First-principles data

Q: What does r²SCAN+rVV10 give for amorphous La0.6Ti0.35Si0.05Ox (remark: a learned potential made the glass)?
A: The gravimetric density is 5.476 g/cm^3, the Young's modulus E is 87.2 GPa, the avg. CN of cations is 6.41, the average bond distance is 2.299 Å and the ΔE_form is -3.61 eV/atom.